Within HSE06, Sr2Ni2As2N [P-1, triclinic] is found to have a calculated band gap Eg of 0.00 eV.

Within LDA, neutral H at an interstitial site in Sc4Sb3Se [Cmmm, orthorhombic] (calculated in a cell of 32 atoms) is found to have a mean density of states in a window of roughly ±0.4 eV centred on EF of 0.323 states/eV per atom.

A 2D sheet of TaCoTe5 [Cmcm, orthorhombic] (1L) was studied in HSE06 (remark: doubtful: it includes the strain energy of another functional's geometry), where its formation energy per atom equals -0.26 eV/atom.

Within PET-OMat-S (machine-learned potential), neutral antisite Ti on the Rh sublattice in YTi2Rh2 [I4/mmm, tetragonal] (25-atom simulation cell, with respect to the elemental phases) is found to have a formation enthalpy of 2.75 eV.

Within PBEsol+U, W substituting for Ge in GeCu2O4 [Fddd] (1 in 4) is found to have a net magnetic moment of the simulation cell (spin only) of 0.000 Bohr magnetons and a largest on-site spin moment of 0.570 Bohr magnetons.

Within HSE06, the (11-20) surface of Ca2BiS [R-3m, rhombohedral] (t_film = 4.0 Å) is found to have an ionization potential (IP) of 3.41 eV.

In5PAsSb3 [Imm2] was studied in LDA, where its calculated energy of the lowest unoccupied state relative to the highest occupied state equals 0.000 eV.

A neutral Y vacancy (site 1 of 2) in Y8Sn5Bi [I-4, tetragonal] (28-atom simulation cell, with respect to the elemental phases) was studied in HSE06 (remark: doubtful: it includes the strain energy of another functional's geometry), where its formation enthalpy equals 2.12 eV.

The (0001) surface of Ti2W3 [R-3m, rhombohedral] (t_film = 9.1 Å) was studied in TM, where its mean density of states in a window of roughly ±0.2 eV centred on EF equals 1.306 states/eV per atom.

Pd3Cu13 [Amm2, orthorhombic] was studied in r²SCAN, where its lattice constant a equals 7.325 Å, its unit-cell edge length b equals 7.196 Å and its c-axis lattice parameter equals 7.387 Å.

Within HSE06, the (100) surface of GeSe (germanium(II) selenide) [Imm2, orthorhombic] (t_film = 11.3 Å) is found to have a surface energy of 0.32 J m-2.

Within HSE06, the (101) surface of Y3Ru2In [P4/mmm] (9.8 Å film) is found to have a mean density of states in a window of roughly ±0.2 eV centred on EF of 0.402 states/eV per atom.